Relaxed structures from a DFT study of the aqueous cleavage of the Si-Ge bond of Si(GeH3)(OH)2-GeH3 (a cluster model of SiGe) by F⁻; 1 further explicit water

They can include metastable forms and fragments. Learned potentials proposed many of the starting structures.

The reactants' complex (1 F, 2 Ge, 10 H, 3 O and 1 Si atoms, charge -1, singlet), relaxed in B3LYP-D4 in a continuum of water:
17
pbc="F F F"
O -0.338 -1.599 -0.031
Si -0.561 0.024 -0.303
O 0.184 0.519 -1.683
Ge 0.336 1.234 1.571
Ge -2.912 0.372 -0.556
F 2.606 -0.046 -1.669
O 2.341 -1.984 -0.033
H 0.62 -1.861 0.045
H 2.734 -1.717 0.812
H -0.374 0.859 2.894
H 1.844 0.95 1.774
H 0.185 2.764 1.399
H -3.485 -0.424 -1.751
H -3.678 -0.066 0.712
H -3.224 1.865 -0.793
H 1.194 0.332 -1.723
H 2.527 -1.22 -0.666

The products' complex (1 F, 2 Ge, 10 H, 3 O and 1 Si atoms, charge -1, singlet), relaxed in B3LYP-D4 in a continuum of water:
17
pbc="F F F"
O -2.254 -1.175 -0.187
Si -1.659 -0.066 0.909
O -0.521 -0.582 1.861
Ge -1.129 1.972 -0.222
Ge 1.65 -1.511 -1.382
F -3.058 0.263 1.712
O 1.801 0.668 1.994
H -1.591 -1.638 -0.722
H 0.917 0.194 1.926
H -0.824 3.12 0.768
H -2.278 2.467 -1.134
H 0.118 1.82 -1.122
H 1.487 -2.419 -0.152
H 0.266 -1.168 -1.959
H 2.482 -2.238 -2.454
H 2.227 0.505 1.139
H 2.368 -0.212 -0.976

An intermediate (1 F, 2 Ge, 10 H, 3 O and 1 Si atoms, charge -1, singlet), relaxed in B3LYP-D4 in a continuum of water:
17
pbc="F F F"
O -0.314 -0.73 2.193
Si -1.047 0.564 1.521
O -2.229 0.18 0.457
Ge 0.516 2.13 0.643
Ge -0.671 -0.801 -2.311
F -1.855 1.229 2.762
O 1.415 -2.016 0.604
H 0.346 -1.227 1.632
H -1.892 -0.133 -0.44
H -0.202 3.272 -0.102
H 1.375 2.743 1.768
H 1.455 1.417 -0.349
H 0.683 -1.596 -1.956
H 0.073 0.244 -3.265
H -1.077 -1.802 -3.49
H 1.122 -1.851 -0.317
H 2.302 -1.623 0.65

An intermediate (1 F, 2 Ge, 10 H, 3 O and 1 Si atoms, charge -1, singlet), relaxed in B3LYP-D4 in a continuum of water:
17
pbc="F F F"
O 0.098 -2.343 0.948
Si 0.328 -0.683 0.716
O -0.601 0.446 1.591
Ge -1.434 -0.747 -1.059
Ge 2.079 0.133 -0.746
F 1.532 -0.666 2.008
O -1.517 2.741 0.323
H 0.696 -2.723 1.612
H -0.172 0.735 2.412
H -1.132 -1.761 -2.213
H -1.653 0.59 -1.845
H -2.892 -1.134 -0.635
H 1.667 0.245 -2.238
H 3.358 -0.75 -0.73
H 2.563 1.554 -0.344
H -1.72 2.438 -0.575
H -1.2 1.925 0.776
